Simulation summary

crystal & space group & case & method & remark & result \\
\hline
PbCd$_{2}$SeTe$_{2}$ & Cm & uniaxially strained by -1.5% along [010] & DFT (r2SCAN) & without LO-TO splitting & highest zone-center phonon frequency 181 cm⁻¹ \\
K$_{2}$MgGeSe$_{4}$ & I-42m & +2.4% (110) biaxial strain & AM05 & - & calculated band gap 1.94 eV \\
ordered Cs$_{0.5}$Rb$_{0.5}$H & R3m & - & MACE-MPA-0 (machine-learned potential) & - & lowest optical phonon at the zone centre (negative if imaginary) 42.29 cm⁻¹ \\
BiCrO3 & R3c & - & DFT (r2SCAN) & - & lowest optical phonon at the zone centre (negative if imaginary) 77.93 cm⁻¹ \\
Ge5S4Se & I4/mmm & - & DFT (r2SCAN) & - & formation energy -0.15 eV per atom \\
K$_{2}$TlVSe$_{4}$ & I-42m & pressure: 0.5 GPa & RS-DDH & - & calculated band gap 2.41 eV \\
PbTe & P63/mmc & -1.2% biaxial strain in the (11-20) plane & DFT (r2SCAN) & - & strain normal to the (11-20) plane 1.327 % \\
Pb$_{3}$Zn$_{2}$S$_{2}$Te$_{3}$ & Cm & - & MACE-MPA-0 (machine-learned potential) & - & volume 32.5 Å³ per atom \\